Calculated properties

Ru(cyclo[C(CHCH3)CHCHCHCH]) adspecies on the (0001) surface of ruthenium
functional: rev-vdW-DF2
adsorbate net charge from Bader charge analysis: -0.54 e
work function change upon adsorption at one adsorbate per 1.02 nm²: -1.05 eV
highest harmonic wavenumber of the adsorbate: 3077 cm-1

FNO adsorbed on the hydroxylated (0001) surface of α-Al2O3, with 15.3 bridging OH groups per nm², molecular adsorption, coverage 0.73 nm⁻²
functional: r2SCAN+rVV10
Q_Bader(adsorbate), net: -0.15 e
ΔE_vac on adsorption: 0.37 eV

CH2CHCH on Ir(111)
functional: rev-vdW-DF2
adsorbate net charge from Bader charge analysis: -0.27 e
work function change upon adsorption at one adsorbate per 1.03 nm²: -0.63 eV
highest harmonic wavenumber of the adsorbate: 3018 cm-1

C2H2 on α-cristobalite SiO2(101) with 2.4 trimethylsiloxy and 2.4 OH groups per nm², molecular adsorption, coverage 0.61 nm⁻²
functional: r2SCAN+rVV10
remark: one of several forms of this termination; at best metastable, as a reacted form is lower in r2SCAN+rVV10; some Bader basins are ill defined
Q_Bader(adsorbate), net: 0.03 e

Al(CH3) on Mo(111)
functional: rev-vdW-DF2
adsorbate net charge from Bader charge analysis: 0.19 e
work function change upon adsorption at one adsorbate per 1.2 nm²: -0.19 eV
highest harmonic wavenumber of the adsorbate: 2936 cm-1

CH adsorbed on Rh(111)
functional: rev-vdW-DF2
adsorbate net charge from Bader charge analysis: -0.28 e
work function change upon adsorption at one adsorbate per 1.01 nm²: -0.18 eV
highest harmonic wavenumber of the adsorbate: 2956 cm-1

SiF adsorbed on C54-TiSi2(111) with Si termination
functional: rev-vdW-DF2
adsorbate net charge from Bader charge analysis: -0.34 e
work function change upon adsorption at one adsorbate per 1.36 nm²: 0.15 eV
highest harmonic wavenumber of the adsorbate: 815 cm-1

Zr(NEtMe)4 adsorbed on TiN(111), with a full layer of NH in the places of the next N, molecular adsorption, coverage 0.68 nm⁻²
functional: r2SCAN+rVV10
remark: an idealized termination
Q_Bader(adsorbate), net: 0.00 e
adsorbate-induced work-function shift, Δφ: 0.03 eV

HfCp(NMe2)3 adsorbed on 4H-SiC(0001), with one OH on each top Si atom, molecular adsorption, coverage 1.02 nm⁻²
functional: r2SCAN+rVV10
remark: an idealized termination
Q_Bader(adsorbate), net: 0.04 e
ΔE_vac on adsorption: -0.18 eV

SiCl4 adsorbed on fluorinated rutile TiO2(110) with 5.2 terminal and 5.2 bridging F per nm², molecular adsorption, coverage 0.87 nm⁻²
functional: r2SCAN+rVV10
remark: the surface is metastable, as it has a lower form
Q_Bader(adsorbate), net: 0.03 e
ΔE_vac on adsorption: -0.06 eV

N2O adsorbed on bare monoclinic ZrO2(-111), coverage 0.75 per nm², intact
functional: r2SCAN+rVV10
Q_Bader(adsorbate), net: 0.00 e
ΔE_vac on adsorption: -0.20 eV

SF6 adsorbed on amorphous HfO2 with 6.7 OH per nm², coverage 0.84 per nm², intact
functional: r2SCAN+rVV10
remark: one small patch, and a learned potential made the glass
Q_Bader(adsorbate), net: -0.05 e
ΔE_vac on adsorption: -0.06 eV